Calculated properties

We ran r2SCAN+rVV10 on cubic SmRh(110)/cubic AlAs(110) and found that its minimum distance across the interface d_min is 2.38 Å and its interface dipole barrier is -0.95 eV.

We ran r2SCAN on an interstitial fluorine atom at the interface of In0.25Ga0.75N grown on (0001)-oriented GaN (2.85×10¹⁴ per cm²) and found that its bulk-to-interface segregation energy ΔE_seg (GaN bulk reference) is -0.65 eV, its bulk-to-interface segregation energy ΔE_seg (In0.25Ga0.75N bulk reference) is 0.03 eV and its dopant energy in bulk In0.25Ga0.75N relative to bulk GaN is -0.69 eV.

When Hf4CuSi4/Ge(100) is calculated with r2SCAN with HSE06 band edges (remark: this method failed its lab check), the electron barrier height is 0.55 eV and the hole barrier height is 0.10 eV.

When monoclinic Ag2SiS3(10-1)/rhombohedral Al4C3(0001) is calculated with r2SCAN+rVV10, the interfacial work of separation is 0.41 J m-2, the minimum distance across the interface d_min is 2.31 Å and the interface dipole barrier is 0.23 eV.

When HfNi2Si2 on AlSb(001) is calculated with r2SCAN with HSE06 band edges (remark: this method failed its lab check), the electron barrier height is 0.93 eV and the hole barrier height is 0.64 eV.

We ran r2SCAN on Eu/β-Ga2O3(100) and found that its interfacial energy is -4.30 J m-2.

We ran r2SCAN+rVV10 on Imm2 Cu2SnTe3(010) on P42/mmc PtS(100) and found that its minimum distance across the interface d_min is 2.26 Å and its interface dipole barrier is -0.87 eV.

We ran r2SCAN+rVV10 on the HfSiS–BiOCl monolayer interface and found that its work per unit area to rigidly separate the interface is 0.232 J m-2, its interlayer distance is 3.231 Å, its contact work function is 4.743 eV and its VL shift on addition of the two-dimensional layer is -0.008 eV.